With r2SCAN with semicore states, we obtain for an O atom (bonded to 4 Zn at 1.90 to 2.02 Å) in amorphous ternary oxide containing indium and zinc in a mole ratio of 1 to 5 (pristine, quenched model 2) (remark: such values missed their lab check; a learned potential made the glass) a quadrupole coupling C_Q of ¹⁷O of 2.19 MHz.
Calculations on a polar o-phase (Pca21) ZrO2 (010) film with 8 layers of metal ions and vacuum on both sides (polar c axis, coverage of 2 H2O per 27 Å² on each face) with one-shot HSE06 on r2SCAN+rVV10 orbitals and geometries (remark: the same calculation in r2SCAN+rVV10 missed its lab check) yield a surface energy (mean of both faces, relative to the crystal and free H2O at 0 K) of -0.05 J/m² and an energy change from the bare film (per H2O taken up, negative if favorable) of -1.507 eV.
Calculations on the band of the symmetric C-H stretch of CH2 bonded to C and Zn (one mode per cell) at the reacting site after the step O-H* + ZnEt2 → O-ZnEt* + C2H6 on hydroxylated monoclinic HfO2(-111) with terminal and bridging OH densities of 2.3 and 2.3 nm⁻² respectively (1.3 nm² supercell) with rev-vdW-DF2 (remark: the product may have lower forms) yield a mean length of the stretching bonds of 1.104 Å.
With r2SCAN+rVV10 with HSE06 band edges, we obtain for a nickel-for-indium substitution in ZB InP (remark: this method missed its lab check on levels) a zero phonon line (electron capture at charge 0) of 0.81 eV, a relaxation energy (electron capture at charge 0) of 0.20 eV, a mean phonon energy (electron capture at charge 0) of 26 meV, a lower bound on the Huang Rhys factor (electron capture at charge 0) of 7.7, a classical barrier to nonradiative capture (electron capture at charge 0) of 0.45 eV and an emission width at 300 K (electron capture at charge 0) of 0.25 eV.
Calculations on H2 adsorbed on a full inhibitor layer of trimethoxy(phenyl)silane (bound by SiPh(OMe)3 + H* → SiC8H11O2* + CH4O; 2.1 per nm²) on amorphous SiO2 with 4.1 OH per nm² (1.45 nm² cell, gas at 10 Pa) with transition-state theory on r2SCAN+rVV10 (remark: this method missed its lab check on layers' densities and losses; one patch of a glass that a learned potential made; the slab has a lower form) yield a log10 of the equilibrium fractional coverage by the intact molecule, ignoring reactions (250 °C) of -7.3.
With LAK on r2SCAN geometries, we obtain for heavily As-doped Si3Ge (P-4m2) with 6.25% substitution on the Ge sublattice (7.5×10²⁰ cm⁻³) (long-range-ordered alloy, regularly spaced neutral dopants, constrained to the pristine r2SCAN cell, no SO coupling) (remark: the same calculation in HSE06 missed its lab check; the sampled k-points may miss some valleys) an optical effective mass (undoped host with as many electrons in jellium) of 0.456 m_e and a unscreened plasma energy (undoped host with as many electrons in jellium) of 1.51 eV.
With harmonic transition-state theory on optB88-vdW//rev-vdW-DF2, we obtain for Mo(C6H6)(a) → Mo(a) + C6H6(a) on the (321) face of molybdenum (remark: the same calculation in rev-vdW-DF2 missed its lab check on barriers; the barrier may be far too high, as the path may not begin at the reactant's lowest pose; DFT didn't follow the whole path) a log10 of the forward rate constant in s⁻¹ (200 °C) of 2.0, a log10 of the forward rate constant in s⁻¹ (300 °C) of 3.9, a log10 of the forward rate constant in s⁻¹ (400 °C) of 5.3 and a log10 of the backward rate constant in s⁻¹ (300 °C, per site at unit coverages) of 4.7.
With RPBE on rescaled r2SCAN geometries, we obtain for one F atom captured by the C monovacancy in TaC in #225 (remark: not checked against measurements) a log10 of the vacancies per host atom needed to trap half of the F (100 °C) of -60.8, a log10 of the vacancies per host atom needed to trap half of the F (400 °C) of -33.6 and a log10 of the vacancies per host atom needed to trap half of the F (800 °C) of -20.9.
With DD-RSH-CAM, we obtain for nitrogen at an interstitial site in cubic AlAs a distance from the N atom to its nearest neighbour, As (charge +1) of 1.77 Å, a distance from the N atom to its nearest neighbour, As (charge 0) of 1.80 Å, a distance from the N atom to its nearest neighbour, Al (charge -1) of 1.76 Å and a distance from the N atom to its nearest neighbour, Al (charge -3) of 1.89 Å.
Calculations on Ir(CH3NC(CH3)NCH2)(CO)2(ads) on IrAl(110) (Al/Ir termination) with rev-vdW-DF2 yield a longest Ir-C bond length within the adsorbate of 2.06 Å and a C-O bond length within the adsorbate of 1.19 Å.
With B2GP-PLYP-D3(BJ)//ωB97X-D3(BJ), we obtain for the gas-phase dissociative ionization e⁻ + VH2 → VH⁺ + H + 2 e⁻ (remark: not checked against measurements) a thermochemical threshold energy at 0 K of 9.32 eV.
With ωB97M-V/SMD//B3LYP-D4, we obtain for the aqueous cleavage of the Si-O bond of Si(OH)2F-OSiH3 (a cluster model of SiO2) by water (helped by HF) (3 further explicit waters, etchant at 1 mol/L, associative path) (remark: this method missed its lab check) a gas-phase electronic part of the Gibbs energy barrier at 25 °C of 50.4 kJ/mol, a continuum solvation part of the Gibbs energy barrier at 25 °C of -50.7 kJ/mol, a zero-point part of the Gibbs energy barrier at 25 °C of 7.9 kJ/mol, a thermal enthalpy part of the Gibbs energy barrier at 25 °C of -4.4 kJ/mol and an entropic (-TΔS) part of the Gibbs energy barrier at 25 °C of 64.0 kJ/mol.